Computed values

We ran r2SCAN on CaPtSi (P2₁3, No. 198) and found that its shear modulus is 23 GPa and its Young's modulus is 64 GPa.